Calculated properties

compound	case	functional	IP [eV]
vanadium(IV) selenide (VSe2)	free-standing 2D crystal	optB86b-vdW+U	5.92